CpH adsorbed on Sc/Si-terminated ScSi(010) (axes c < a < b) | rev-vdW-DF2 | minimum adsorbate–surface C–Sc distance: 2.54 Å | maximum C–C bond distance in the adsorbate: 1.55 Å